According to AM05+SOC, AlPtV in #194 (on the lattice of MnPtAl) has a net magnetic moment μ of 0.2 μB per atom. According to rSCAN, HgMgTe2 in #31 (-0.75% uniaxial strain along [010]) has a volume of 35 Å3/atom. According to r²SCAN, Zn4HgMg3Te8 in #156 has a direction-averaged hole mass mh (harmonic mean) of 0.317 mₑ. According to r²SCAN, Sr5B3O9F in #8 (on the lattice of Ca5B3O9F) has a nearest-neighbor distance averaged over all atoms of 1.685 Å and a mean distance between the strontium site and the 6 closest atoms of 2.402 Å. According to r²SCAN, Ga4Cu3PdY2 in #115 has a volume of 17 Å3/atom. According to PET-OMAD-S (machine-learned potential), Mo8Cu in #139 (+1.5% uniaxial strain along [110]) has an energy difference ΔE with respect to the unstrained lattice of 1.775 meV per atom and a longitudinal stress in uniaxial tension (+) or compression (−) of 2.588 GPa. At the HSE06 level, CuNb2 in #194 shows a calculated Eg of 0.0 eV. At the LDA level, Zn2Rh3Sb in #164 shows a formation enthalpy of -0.4 eV atom⁻¹.